Computed values

| Compound | Space group | Theory | Remark | Magnetic moment [μ_B/atom] |
|---|---|---|---|---|
| trigonal Be35WSe36 | #156 | DFT-r2SCAN | - | 0.00 |
| hexagonal SrCoOS | #186 | r²SCAN+rVV10 | - | 0.00 |
| CoAu2O5 | P-1 | DFT-r2SCAN | the magnetic order is undecided | 0.38 |
| LaGeI | P-3m1 | r²SCAN+rVV10 | - | 0.00 |
| CsCl-type GdAu | - | DFT-r2SCAN | - | 0.00 |
| TiGa | Pnma | DFT-r2SCAN | - | 0.00 |
| monoclinic IrVO5 | #15 | r²SCAN+U | - | 0.00 |
| monoclinic LuTa3O9 | #11 | DFT-HSE06 | - | 0.00 |
| KNdGeS4 | P21 | DFT-r2SCAN | 4f moments left out | 0.00 |
| tetragonal Ba2HfTiO6 | #99 | r²SCAN+rVV10 | - | 0.00 |
| monoclinic Ni7SnGe12O32 | #8 | r²SCAN+U | the magnetic order is undecided | 0.04 |
| ZrO2 | Pca21 | DFT-HSE06 | - | 0.00 |